First-principles data

Q: What does DFT-LDA give for monoclinic MnHg2Te3 (space group No. 8) (applied [010]–[001] shear of +1.5%)?
A: The average distance from each atom to its closest neighbor is 2.690 Å, the minimum first-shell coordination distance d_min of Mn is 2.610 Å and the maximum first-shell bond length around manganese is 2.665 Å.

Q: What does r²SCAN+rVV10 give for orthorhombic HfZrNb2N4 (space group No. 25) ((001) biaxial strain, ε = -2%)?
A: The DOS near EF (about ±0.2 eV) is 0.408 states/eV per atom.

Task: estimate the DFT (r2SCAN) result for tetragonal Co2IrPd2Si5 (space group No. 99) (at 9 GPa).
Answer: mean atomic volume 11.9 A^3/atom

Q: What does HSE03 give for TiRuIrAl (space group P4mm) (-1.5% uniaxial strain along [001])?
A: The theoretical bandgap is 0.00 eV.

Q: What does PW91 give for HfW3Mo2N6 (space group C2/m) (at 4 GPa)?
A: The DOS near EF (about ±0.4 eV) is 0.373 states/eV per atom.

Q: What does RPBE give for TiCo6Ge3Si3 (space group P3m1)?
A: The DOS near EF (about ±0.4 eV) is 0.765 states/eV per atom, the spin polarization around the Fermi energy is -1.03 % and the largest single-site spin moment (m_max) is 0.287 μB.

Q: What does DFT (PBEsol) give for rhombohedral Mn2Ni4AuSi (space group No. 166)?
A: The mean atomic volume is 11.9 A^3/atom.

Q: What does PBE+U give for rhombohedral Hg3Ni3B4O12 (space group No. 146)?
A: The mean atomic volume is 12.5 A^3/atom.

Task: estimate the DFT-LDA result for hexagonal MgAuGa (space group No. 189) ((11-20) biaxial strain, ε = -2%).
Answer: DOS near EF (about ±0.2 eV) 0.285 states/eV per atom

Task: estimate the PET-OMat-S (machine-learned potential) result for trigonal Sn2SiGe3 (space group No. 156).
Answer: mean atomic volume 27.3 A^3/atom

Q: What does DFT (PBEsol) give for cubic YRuBi (space group No. 216)?
A: The lowest zone-center optical phonon frequency (negative if imaginary) is 114.8 1/cm.

In experiments on Cr2S3 (R-3), the ordered moment is 1.72 μB (β, for Cr, 4.2 K, Cr I site).
Q: What does DFT (PBE) give for rhombohedral chromium sesquisulfide?
A: The largest single-site spin moment (m_max) is 2.451 μB.